With PW91, we obtain for the (0 1 0) facet of CrB-type YGe (21.5-Å-thick slab) (remark: doubtful: it includes the strain energy of another functional's geometry) a γ_surf of 0.95 J/m^2. With PW91, we obtain for the (0 1 0) facet of PdNiGe2 (space group P21/m) (3.6-Å-thick slab) (remark: doubtful: it includes the strain energy of another functional's geometry) a γ_surf of 0.96 J/m^2.